Calculated properties

[r²SCAN] HfVRh4Zn2 (space group P4/mmm, no. 123): ε2^inter(0.5 eV) = 55, ε2^inter(0.75 eV) = 40, ε2^inter(1 eV) = 32, ε2^inter(1.25 eV) = 31, ε2^inter(1.5 eV) = 28, ε2^inter(2 eV) = 19